First-principles data

| compound | system | theory | remark | result |
|---|---|---|---|---|
| O(2×2)/Ru(0001) surface with hcp-site O at 1/4 ML coverage | C atom (bonded to H, N and 2 C; one of 2 alike) of intact adsorbed SiH3(NiPr2), coverage 0.99 per nm² | r²SCAN ΔSCF on r²SCAN+rVV10 geometries | not checked against measurements; at best metastable, as a reacted form is lower; the hole is probably overscreened in this small cell | core-level C 1s binding-energy shift (relative to C bonded to H, N and 2 C in gaseous SiH3(NiPr2), after adding the adsorbate-free surface's work function) -0.48 eV; final-state (screening) part of the C 1s shift (relative to C bonded to H, N and 2 C in gaseous SiH3(NiPr2), after adding the adsorbate-free surface's work function) -1.40 eV |
| initially bare m-ZrO$_2$($\bar{1}$11) at an oxygen replacement density of 5.3 nm⁻², with 2 Cl taking the place of each O | reaction O(surface) + 2 HCl(g) → 2 Cl(surface) + H2O(g), 1.33 nm² cell | RPBE//r²SCAN+rVV10 | not checked against measurements; a rebuilt layer, which a real surface needn't reach | average reaction energy from zero to this coverage -0.48 eV; average ΔE of reaction over the coverage range from 3.0 per nm² to the present coverage 0.00 eV |
| Σ5 (310)[001] symmetric tilt coincidence-site-lattice boundary in CsCl-type RuAl with Ru occupying the Al site | one antisite atom per 0.84 nm² | RPBE | not checked against measurements | E$_{seg}$,min (from a substitutional site in bulk RuAl, negative if bound) -0.65 eV |
| hydrogen interstitial (H_i) in amorphous Ga-Zn oxide with Ga:Zn = 1:2 | mean over sites | HISS + transition-state theory with r²SCAN prefactors | a learned potential made the glass; not checked against measurements; in r2SCAN it would probably ionise first at some sites | log10 of the jump rate in Hz at 100 °C, lowest-barrier H hop between metal neighbours, charge state -1 1.8; log10 of the jump rate in Hz at 250 °C, lowest-barrier H hop between metal neighbours, charge state -1 5.1; log10 of the jump rate in Hz at 400 °C, lowest-barrier H hop between metal neighbours, charge state -1 6.9 |
| amorphous Al2O3 with 7.2 OH per nm² | reaction O-H* + hexyne → O-(hexyne·H)* (hexyne = 3-hexyne), 1.11 nm² cell | r²SCAN+rVV10 | not checked against measurements; includes a surface proton's move; one patch of a glass that a learned potential made; the slab has a lower form | reaction energy from the separated reactants to the adsorbed products, with the surface annealed -0.66 eV |
| amorphous In-Ga-Zn-O (In:Ga:Zn = 2:1:1) | O atom (of a hydroxyl; neighbours Ga at 1.84 Å (which has 4 O), In at 2.12 Å (5 O); H at 1.018 Å; 1.02 Å from the defect) at interstitial H (charge -1; as a hydroxyl; nearest metals Ga at 2.4 Å, Zn at 2.5 Å, In at 2.6 Å, Zn at 2.7 Å and Ga at 3.1 Å) | LAK on r²SCAN geometries | such values missed their lab check; a learned potential made the glass; metals trap two of the electrons, and in HSE06 such forms are almost never as stable as charge +1; includes a lasting rearrangement of the glass | C_Q (e²qQ/h) of ¹⁷O 5.23 MHz; asymmetry parameter η of the electric field gradient tensor 0.44 |
| non-crystalline HfAl$_2$O$_5$ | reaction Al-O + HF → Al-F + H-O of one molecule with one Al-O bond, at one 1.85 Å bond picked for a low transition state, with the attacked Al bonded to 5 O, and the leaving O to 3 Al at angles of 95° and 125° to the bond, before the molecule comes | r²SCAN+rVV10 | a learned potential made the glass | attacked-Al Bader charge 2.50 e; QTAIM charge of the leaving O atom -1.65 e |
| CO2 adsorbed on amorphous InGaZnO4 with 6.9 OH per nm² | coverage 0.86 per nm², intact | rev-vdW-DF2//r²SCAN+rVV10 | not checked against measurements; one small patch, and a learned potential made the glass; the surface is metastable, as it has a lower form; at best metastable, as a reacted form is lower in r2SCAN+rVV10; a bond of the surface opens | adsorption energy (negative if bound) -0.63 eV |